DFT results

DFT (PBEsol) gives InGaAlP3 in Cm an energy of formation of -0.38 eV per atom.
optB86b-vdW gives MnCo2Pd in P4mm (+3% uniaxial strain along [110]) a net moment of 1.84 μB per atom.